| Formula | Symmetry | System | Method | Bader charge of Hf (ground state) [e] | Change in the Bader charge of Hf (from the perfect crystal) [e] |
|---|---|---|---|---|---|
| monoclinic HfO2 | P21/c | N on O's site next to S on O's site, charge -1, on the O site with 3 Hf at 2.04 to 2.14 Å and the O site with 4 Hf at 2.14 to 2.25 Å, atom: Hf with 5 O at 2.10 to 2.22 Å, 1 N at 2.12 Å and 1 S at 2.38 Å, 2.1 Å from the defect | r2SCAN meta-GGA | 2.50 | -0.15 |